Calculated properties

Ba6InAu in I4/mmm, No. 139 by PBEsol => electronic DOS in a window of about ±0.2 eV centered on the Fermi energy 1.079 states/eV per atom
rock-salt indium(II) selenide in Fm-3m, No. 225, at 1.5 GPa by rSCAN => electronic DOS in a window of about ±0.2 eV centered on the Fermi energy 0.472 states/eV per atom, Fermi velocity averaged over the Fermi surface 8.680 10⁵ m/s
Ru6PtPd in Fm-3m, on the lattice of Fe6PtPd by PBEsol => electronic DOS in a window of about ±0.2 eV centered on the Fermi energy 0.901 states/eV per atom
Zr2FeIr2CoAl2 in P-4m2, No. 115 by PBEsol => electronic DOS in a window of about ±0.2 eV centered on the Fermi energy 0.328 states/eV per atom, spin polarization near the Fermi level -1.85 %, maximum local spin moment 0.965 Bohr magnetons
L12 Pt3Ag in Pm-3m, No. 221 by BLYP (remark: doubtful) => electronic DOS in a window of about ±0.2 eV centered on the Fermi energy 1.036 states/eV per atom
La2Au3Al4Ge in P-4m2, No. 115, -1% uniaxial strain along [100] by r2SCAN-L => electronic DOS in a window of about ±0.2 eV centered on the Fermi energy 0.384 states/eV per atom
UCuP2 in I4/mmm, No. 139, +4.5% biaxial strain in the (001) plane by PBEsol => electronic DOS in a window of about ±0.2 eV centered on the Fermi energy 1.510 states/eV per atom, spin polarization near the Fermi level 67.23 %, maximum local spin moment 1.225 Bohr magnetons, strain energy per atom 30.24 meV per atom, average in-plane stress (σ_xx + σ_yy)/2 (tensile > 0) 6.398 GPa
InPSTe2 in Imm2, No. 44, at 1 GPa by HSE06 (remark: doubtful) => electronic DOS in a window of about ±0.2 eV centered on the Fermi energy 0.244 states/eV per atom
WHf2SSe5 in Cm, No. 8 by r²SCAN => electronic DOS in a window of about ±0.2 eV centered on the Fermi energy 0.462 states/eV per atom
WNb2Ge2Si4 in C2/m, No. 12 by LDA => electronic DOS in a window of about ±0.2 eV centered on the Fermi energy 0.276 states/eV per atom
NbRh2Al in Fm-3m, No. 225 by BLYP => electronic DOS in a window of about ±0.2 eV centered on the Fermi energy 1.359 states/eV per atom, Fermi velocity averaged over the Fermi surface 2.004 10⁵ m/s
LaRuC2 in Cmcm, No. 63, +3% shear strain between [001] and [100] by BEEF-vdW => electronic DOS in a window of about ±0.2 eV centered on the Fermi energy 0.545 states/eV per atom, strain energy per atom 4.142 meV per atom, τ 3.067 GPa
TaRhAu in I4mm, No. 107, -3.6% biaxial strain in the (001) plane by r²SCAN => electronic DOS in a window of about ±0.2 eV centered on the Fermi energy 0.551 states/eV per atom, Fermi velocity averaged over the Fermi surface 4.097 10⁵ m/s, strain energy per atom 50.93 meV per atom, average in-plane stress (σ_xx + σ_yy)/2 (tensile > 0) -13.55 GPa
CoCu2Ti4 in R-3m, No. 166, on the lattice of CoCu2Al4 by HSE06 => electronic DOS in a window of about ±0.2 eV centered on the Fermi energy 0.584 states/eV per atom
MnCoPd2Ni2 in P2/m, No. 10, -1.5% uniaxial strain along [010] by PBEsol+SOC => electronic DOS in a window of about ±0.2 eV centered on the Fermi energy 1.121 states/eV per atom, maximum local spin moment 3.195 Bohr magnetons, magnitude of the largest atomic orbital magnetic moment 0.073 Bohr magnetons
NiCu6Zn in P4/mmm, No. 123 by SCAN => electronic DOS in a window of about ±0.2 eV centered on the Fermi energy 0.343 states/eV per atom
LaPtGa2 in Cmcm, No. 63 by BEEF-vdW => electronic DOS in a window of about ±0.2 eV centered on the Fermi energy 0.683 states/eV per atom
ZrTaGa4 in P6/mmm, No. 191, on the lattice of ZrScGa4 by r2SCAN+SOC => electronic DOS in a window of about ±0.2 eV centered on the Fermi energy 0.643 states/eV per atom
IrCo5Pt2 in Amm2, No. 38 by r²SCAN (remark: doubtful: two programs disagree under PBEsol) => electronic DOS in a window of about ±0.2 eV centered on the Fermi energy 0.524 states/eV per atom
WNb in R-3m, No. 166 by vdW-DF-cx => electronic DOS in a window of about ±0.2 eV centered on the Fermi energy 1.174 states/eV per atom, Fermi velocity averaged over the Fermi surface 4.931 10⁵ m/s, energy relative to the Cmme phase 472.7 meV per atom
FeNiF6 in R-3, No. 148, on the lattice of FePdF6 by LDA (remark: doubtful: the cells may be in different spin or electronic states, so their differences needn't come from the stated change) => electronic DOS in a window of about ±0.2 eV centered on the Fermi energy 0.359 states/eV per atom, spin polarization near the Fermi level 4.15 %
Ta2WB6 in R-3m, +2% uniaxial strain along [11-20] by PBEsol => electronic DOS in a window of about ±0.2 eV centered on the Fermi energy 0.399 states/eV per atom, strain energy per atom 5.042 meV per atom, uniaxial stress (+ tensile, − compressive) 8.827 GPa
NbMoSe4 in R3m, No. 160, at 1.5 GPa by rev-vdW-DF2 => electronic DOS in a window of about ±0.2 eV centered on the Fermi energy 0.464 states/eV per atom
Zr3Hf3GeSi2 in P-62m by optB86b-vdW => electronic DOS in a window of about ±0.2 eV centered on the Fermi energy 0.595 states/eV per atom